Computed values

Rh2Pd3 [R-3m] / DFT (PBEsol) / cell volume per atom 14.1 Å³/atom
Mg5PdIn [P4/mmm] / MACE-MPA-0 (machine-learned potential) / compression modulus 43 GPa
rhombohedral Bi [R-3m], +1.5% uniaxial strain along [11-20] / WC (remark: doubtful: the k-mesh, or the interpolation on it, may be too coarse) / average DOS within approximately ±0.2 eV of the Fermi level 0.123 states/eV per atom
Li6TiFe5O12 [C2] / PBE+U / cell volume per atom 9.8 Å³/atom
MgIrZn2O6 [R3] / MACE-MPA-0 (machine-learned potential) / arithmetic mean of the Voigt and Reuss shear moduli 45.69 GPa / Young's modulus (Voigt–Reuss–Hill average) 123.4 GPa / single-crystal elastic constant C11 221.3 GPa / single-crystal elastic constant C12 125.2 GPa / single-crystal elastic constant C13 98.38 GPa / single-crystal elastic constant C33 171.5 GPa
ordered GeS1.5Se0.5 [Cm] / MACE-MPA-0+D3(BJ) (machine-learned potential) (remark: without LO-TO splitting) / highest-frequency Γ mode without LO–TO splitting 424 cm-1
Mo4ReS6Te4 [R3m], pressurized to 2 GPa / rev-vdW-DF2 / cell volume per atom 19.7 Å³/atom
C3Si [Pmma], +4.5% biaxial strain in the (001) plane / DFT-LDA / energy relative to the unstrained structure 58.24 meV atom⁻¹ / average in-plane stress (σ_xx + σ_yy)/2 (tensile > 0) 24.34 GPa